4H-silicon carbide, magnesium-magnesium pair (MgSi–MgSi), 4H polytype, charge +1, spin 5/2, on the hexagonal site of Si and the quasi-cubic site of Si, about Cs symmetry, nucleus: C with 3 Si at 1.84 to 1.85 Å and 1 Mg at 2.11 Å, 3.26 Å from the atom with the most spin by r²SCAN on HSE06 geometries (remark: in a test radical the isotropic part was over 25% off the all-electron value) => isotropic ¹³C hyperfine coupling constant 9.65 MHz, b(¹³C) (where A∥ = a + 2b) 5.20 MHz
cubic diamond (carbon), oxygen-oxygen pair (OC–OC), charge -1, spin 1/2, about Cs symmetry, nucleus: C with 4 C at 1.53 to 1.55 Å, 2.35 Å from the atom with the most spin by HSE06 => isotropic ¹³C hyperfine coupling constant 29.6 MHz, b(¹³C) (where A∥ = a + 2b) 2.83 MHz, net spin within the atom's Voronoi cell 0.026 electrons, N_s↑ − N_s↓ in the atom's PAW sphere 0.004 electrons, p contribution to the site's PAW-sphere spin magnetisation 0.013 electrons